formula, functional, interface energy per unit area [J m-2]
ScIr on 6H-SiC(0001), DFT-r2SCAN, 1.82
Rh2P on a 6H-SiC (0001) substrate, DFT-r2SCAN, 1.40
YRh2 on a GaSb (001) substrate, DFT-r2SCAN, 0.26
MoIr on a 3C-SiC (001) substrate, DFT-r2SCAN, 1.83
YGa2 on a 4H-SiC (000-1) substrate, DFT-r2SCAN, 1.70
ScNi2Ga on a 6H-SiC (0001) substrate, DFT-r2SCAN, 1.15
"MoSi2 on a Si (110) substrate, with Pt segregation", DFT-r2SCAN, 1.21
ZrAg on a 4H-SiC (000-1) substrate, DFT-r2SCAN, 1.65
Be on an AlP (110) substrate, DFT-r2SCAN, 1.85
ZrZn2 on a 3C-SiC (001) substrate, DFT-r2SCAN, 1.62
"V3Si on a Si (111) substrate, with Se segregation", DFT-r2SCAN, 0.58
"V3Si on a Si (110) substrate, with Sc segregation", DFT-r2SCAN, 0.46
TaC on Ge(110), DFT-r2SCAN, 1.49
La2Sb on a CdTe (001) substrate, DFT-r2SCAN, -1.47
Ag on a Ga2AsP (001) substrate, DFT-r2SCAN, 0.95
Y on a 4H-SiC (000-1) substrate, DFT-r2SCAN, 0.15
LaRh2 on a GaN (000-1) substrate, DFT-r2SCAN, 0.87
Nb3Sn on an AlGaN2 (10-10) substrate, DFT-r2SCAN, 1.56
ScNiGa2 on an AlAs (001) substrate, DFT-r2SCAN, 0.67
"Ru2Si on Si(110), with segregated Y", DFT-r2SCAN, -0.76
TaPt3 on an AlGaN2 (000-1) substrate, DFT-r2SCAN, 2.25
Hf3Si2 on an In2AsP (110) substrate, DFT-r2SCAN, 0.52
Ca3Au on a Ge (001) substrate, DFT-r2SCAN, -0.51
TaPt3 on a β-Ga2O3 (100) substrate, DFT-r2SCAN, 1.72
Y5Ge3 on a GaN (000-1) substrate, DFT-r2SCAN, 0.60
Pd2Ge on a Ga2AsSb (001) substrate, DFT-r2SCAN, 0.40
NbB on an AlN (0001) substrate, DFT-r2SCAN, 3.07
"Y3Si5 on Si(111), with segregated W", DFT-r2SCAN, 0.91
Er3Si5 on a GaP (001) substrate, DFT-r2SCAN, -0.04
ScCo on BP(001), DFT-r2SCAN, 0.52
Hf5Ga3 on Ga2AsP(001), DFT-r2SCAN, -0.04
Ta3B4 on a c-BN (001) substrate, DFT-r2SCAN, 4.56